Simulation summary

With transition-state theory on r2SCAN+rVV10, we obtain for the reaction OH* + imidazole → N2C3H3* + H2O on methylated a-SiO2 representing SiOCH, with surface densities of 2.8 nm⁻² for Si-CH3 and 1.4 nm⁻² for OH (1.45 nm² cell, gas at 10 Pa) (remark: this method missed its lab check on sticking probabilities; one patch of a glass that a learned potential made; the slab may have a lower form) a log10 of the net rate per site in s⁻¹, ignoring competing reactions (150 °C) of -15.8, a log10 of the net rate per site in s⁻¹, ignoring competing reactions (250 °C) of -12.8, a log10 of the net rate per site in s⁻¹, ignoring competing reactions (350 °C) of -10.8 and a log10 of the net rate per site in s⁻¹, ignoring competing reactions (450 °C) of -9.4.
With transition-state theory on optB88-vdW//r2SCAN+rVV10, we obtain for the reaction N-H* + Hf(NO3)4 → N-Hf(NO3)3* + HNO3 at a full inhibitor layer of acetic acid (bound by AcOH + NH2* → C2H3O2* + NH3; 4.3 per nm²) on amorphous Si3N4 with 4.3 NH2 and 4.3 NH per nm² (1.16 nm² cell, gas at 10 Pa) (remark: not checked against measurements; from a constrained structure, not a true saddle; its edge-sharing tetrahedra may be unusually reactive; one patch of a glass that a learned potential made; the slab has a lower form; with estimated vibrations) a log10 of the net rate per site in s⁻¹, ignoring competing reactions (150 °C) of -8.8, a log10 of the net rate per site in s⁻¹, ignoring competing reactions (250 °C) of -7.7 and a log10 of the net rate per site in s⁻¹, ignoring competing reactions (350 °C) of -7.1.